First-principles data

With PBEsol, we obtain for a sheet of WMoSe4 (space group Pmmn) (3 layers) an electron affinity (EA) of 3.97 eV. Calculations on a neutral In vacancy defect (v_In) (site 2 of 2) in ordered In0.5Al0.5P0.75As0.25 (space group #8) (+0.5% biaxial epitaxial strain on (001) (ordered-phase indexing), 48-atom simulation cell, elemental phases as reference) with PBEsol yield an energy of formation of 4.27 eV. With r²SCAN, we obtain for a neutral N interstitial defect (N_i) in C15 Laves phase BaPd2 (24 atoms per supercell) a maximum host-atom displacement of 0.226 Å. With PBEsol, we obtain for a neutral Pt-on-Y antisite defect (Pt_Y) in YPtBi (space group #160) ((111)-oriented, in-plane biaxial strain of -1.5%, supercell size 24 atoms) an average displacement of first-nearest-neighbor atoms away from the defect site of -0.070 Å and a maximum host-atom displacement of 0.133 Å.